First-principles data

With PBEsol ΔSCF on r²SCAN+rVV10 geometries, we obtain for a surface W atom (bonded to 10 W, and to Si of the adsorbate; level with the adsorbate-free surface's top heavy atom; W-W 2.70 to 3.19 Å, W-adsorbate Si 2.75 Å) beside reacted SiI4 (split into Si (on W) and 4 × I (on W)) on bare W(110) (coverage 0.88 per nm²) (remark: its lab check passed, but had no case like this; other products may be lower) a binding energy of the W 4f7/2 photoemission line (zero at the Fermi level, calibrated using one measured line) of 31.26 eV and a W 4f7/2 binding energy shift relative to the substrate peak of -0.13 eV.